Simulation summary

[r²SCAN] a-InZnO (In:Zn = 1:1), O atom (neighbours In at 2.07 Å (which has 4 O), Zn at 2.10 Å (5 O), In at 2.12 Å (5 O), In at 2.16 Å (5 O); 2.83 Å from the defect) with the most spin in its sphere at an O vacancy (charge +1; the missing O was bonded to 3 In; nearest metals In at 2.2 Å, In at 2.2 Å, In at 2.4 Å, Zn at 3.2 Å and Zn at 3.4 Å) (remark: a learned potential made the glass; it may ionize in a larger cell; this form is never the stable one in HSE06): s contribution to the local spin moment in the PAW sphere = 0.009 electrons, spin-up minus spin-down p occupancy of the atom's PAW sphere = 0.077 electrons
[a mean-field microkinetic model on r2SCAN+rVV10//rev-vdW-DF2 (worse than guessing on published processes)] two-step (AB) thermal ALD of Mo on single-crystal Mo(110), A = Mo(CH₂CHCHCH₂)₃, B = HCOOH, doses: 10 Pa for 2 s then 100 Pa for 10 s, with 5 s purges (remark: this model missed its lab check; the precursor already loosens a ligand as it lands; the model has no sink for the precursor's carbon, so any that stays limits growth; saturation is unsure, as dense layers rebuild the surface; no growth of Mo, with solid C favoured; that may be false, as this functional puts deposition too far uphill): net per-cycle Mo growth at 200 °C = 0.00 atoms/nm², net per-cycle Mo growth at 300 °C = 0.00 atoms/nm²
[detailed balance with unit sticking on optB88-vdW//rev-vdW-DF2] C₂H₂ adsorbed on the (110) facet of Al₃Ti with Al as the terminating layer (remark: the same calculation in rev-vdW-DF2 missed its lab check on binding energies): log10(k_des/s⁻¹) at 200 °C = -6.2, log10(k_des/s⁻¹) at 300 °C = -2.2, log10(k_des/s⁻¹) at 400 °C = 0.6
[r²SCAN] a-InZnO (In:Zn = 1:3), O atom (bonded to 4 Zn; 3.66 Å from the defect) at interstitial H (charge -1; as a hydroxyl; nearest metals Zn at 2.3 Å, Zn at 2.4 Å, Zn at 2.5 Å, Zn at 2.7 Å and Zn at 2.9 Å) (remark: not checked against measurements; a learned potential made the glass; it may ionize in a larger cell; metals trap two of the electrons, and in HSE06 such forms are almost never as stable as charge +1; includes a lasting rearrangement of the glass; without the cell's charged background, about 0.2 eV higher per unit of positive charge; with the core hole its sign may differ): initial-state O 1s core-level shift (CLS) from the mean O binding energy in the defect-free film = -0.21 eV, ΔEB(O 1s, initial state) with respect to the same site in the defect-free cell = 0.07 eV
[RPBE//rev-vdW-DF2] Langmuir–Hinshelwood step cyclo[CH(O)CHCH₂CHCHCH](a) + O(a) → cyclo[CCH(O)CHCHCHCH₂](a) + OH(a) over Rh(211): activation energy relative to the separately adsorbed reactants = 1.26 eV
[r²SCAN] InGaZnO4 (R3m) with Nb on 11.1% of the Ga sites (1.4×10²¹ cm⁻³), crystal with Ga and Zn in separate layers, periodic array of neutral dopants, at the undoped r2SCAN lattice, site symmetry m, no spin-orbit coupling (remark: not checked against measurements; another form is close in energy, and other methods may prefer it): rms electron–impurity matrix element times supercell volume at momentum transfer 0.73 Å⁻¹, 1.51 eV from the band edge = 52 eV Å³
[HSE06 on r2SCAN+rVV10 geometries] layered hexagonal Ga₀.₇₅Sc₀.₂₅N alloyed with B (8.33% of the cation sublattice), flat layers imposed, stress-free, one quasi-random Ga32Sc12B4N48 cell (remark: not checked against measurements): total energy relative to the wurtzite structure = 262.0 meV per formula unit
[rev-vdW-DF2] Ti in place of one Si atom 3.1 Å below the Ni-terminated δ-Ni2Si(100) surface, axes b < a < c: Ti height above the topmost atoms of the clean surface = -2.94 angstrom, off-site displacement of Ti = 0.14 angstrom, Ti–Ni NN distance = 2.36 angstrom, QTAIM charge of Ti = 1.23 e, largest host-lattice atomic displacement u_max = 0.17 angstrom
[LAK + Boltzmann transport] P-3m1 Pt2Al3(01-12) with a flat, clean surface, primitive surface cell (remark: the same calculation in r2SCAN missed its lab check on pure metals): drift-momentum loss fraction 1 − p on electron scattering (specular = 0) = 0.510, resistivity increase due to surface scattering times film thickness, per surface, for thick films, averaged over the direction of current flow = 14.87 μΩ cm nm, surface-scattering contribution to the resistivity–thickness product per surface, thick-film limit, current along [21̄1̄0] = 2.72 μΩ cm nm, surface-scattering contribution to the resistivity–thickness product per surface, thick-film limit, current along [011̄1̄] = 26.78 μΩ cm nm, surface diffuseness 1 − p of the unrelaxed structure (0 = fully specular) = 0.495, resistivity size-effect coefficient per surface, Δρ × t, thick-film limit, diffuse limit (p = 0) = 29.14 μΩ cm nm
[ωB97M-V//ωB97X-D3(BJ)] dissociative electron ionisation of isolated AlCl₂(OCH₂CF₃) to AlCl(OCH₂CF₃)⁺ + Cl + 2e⁻ (cation rearranged) (remark: not checked against measurements): thermodynamic energy threshold E_thr at 0 K = 11.72 eV
[scalar-relativistic CCSD(T)] manganese–osmium neutral-atom pair in isolation, lowest electronic state found, relative to the separate atoms (remark: not checked against measurements; lacks spin-orbit coupling, which matters here): interaction energy at a separation of 2 Å = 0.203 eV
[PBEsol on rescaled r2SCAN geometries] an extra N atom in amorphous WSi2, in one cell, at the most stable site, with nearby atoms Si 1.87, Si 1.87, Si 1.92, W 2.16, W 2.17 Å away, without zero-point energy (remark: not checked against measurements; a learned potential made the glass): energy of solution per solute atom at the most favorable site with respect to gas-phase N₂ = -1.04 eV